Simulation summary

Calculations on an Au atom occupying an In site (Au_In) in InGaZnO₄ glass (site-to-site average) with r²SCAN (remark: the same calculation in HSE06 failed its lab check; a learned potential made the glass) yield a (0/+1) CTL above the VBM of 0.09 eV, an acceptor ionization energy (−1/0) of 1.60 eV, a (−2/−1) CTL above the VBM of 1.25 eV and a (−2/0) CTL above the VBM of 1.43 eV.

With HSE06, we obtain for a F interstitial defect in amorphous Si₃₃.₃₃O₆₆.₆₇ (site average) (remark: this method failed its lab check; a learned potential made the glass; HSE06 spreads holes too much in silica; the carrier often lies away from the defect) an acceptor ionization energy (−1/0) of 2.64 eV and a (−1/0) CTL below the CBM of 4.85 eV.